DFT results

| Formula | Space group | Theory | Remark | Result | expt. |
|---|---|---|---|---|---|
| SiC (carborundum) | P3m1 | DFT-HSE06 | - | calculated VBM–CBM gap 1.80 eV | SiC (hexagonal, P63mc): band gap 3.26 eV |
| Cs3ZnVSe5 | C2/m | r2SCAN+rVV10 | - | modulus of elasticity in shear 5 GPa; Young's modulus E 14 GPa | - |
| La3Bi5O12 | C2/m | DFT-r2SCAN | - | modulus of elasticity in shear 30 GPa; Young's modulus E 78 GPa | - |
| (0 1 0) HgZn17PdTe18 surface | Pmn21 | the study of adsorption in HSE06+D4 (starting from r2SCAN's structures) | - | ΔE_ads of O (HSE06-D4) 2.16 eV; ΔE_ads of S (HSE06-D4) 0.42 eV; oxygen adsorption energy minus sulfur adsorption energy using HSE06 with the D4 dispersion correction 1.74 eV | - |
| (0 1 2) Cs6Pb5GaBr18 surface | P-1 | r2SCAN+rVV10 | perhaps lowered by a distortion | specific surface energy 0.25 J m-2 | - |
| Cu3Al7O12 | P-31m | r2SCAN, without spin-orbit coupling, over all directions | - | electron band mass 1.26 m₀ | - |
| ScHfRe3Al | P63mc | DFT-PBEsol | - | bulk modulus K 215 GPa | - |
| GaThTe3 | R-3 | r2SCAN+rVV10 | - | mass density 6.36 g/cm^3; energy relative to competing phases 125 meV/atom; energy of cohesion 4.28 eV atom⁻¹ | - |